[DFT (PBEsol)] ZrTaC2 (C2/m, #12), neutral tantalum-site vacancy (V_Ta), simulation box of 32 atoms: DOS near E_F (about ±0.4 eV) = 0.241 states/eV per atom
[DFT (PBEsol)] MgO (P63mc), (10-10) surface, 11.3 Å film: γ_surf = 1.56 J/m2 [experiment: MgO (Fm-3m): mean surface energy 1.04 J/m² (powder, smoke particles, heat of solution)]
[mBEEF] SrAg2GeS4 (I222, #23), (001) face, 7.6 Å thick layer (remark: doubtful: it includes the strain energy of another functional's geometry): γ_surf = 0.25 J/m2
[HISS] RbCuO2 (Cmcm), (100) surface, 9.7 Å film: IP = 5.38 eV